Simulation summary

formula; symmetry; case; method; result
Hg3Be2S5; R3m; -2% uniaxial strain along [0001]; DFT (r2SCAN); conduction-band effective mass 0.13 m₀
IrMoO5; Amm2; under 2 GPa; DFT (r2SCAN); "unit cell dimension a 3.753 Å; b 3.909 Å; c-axis lattice parameter 12.35 Å; density 6.752 g cm⁻³; mean nearest-neighbor separation 1.880 Å"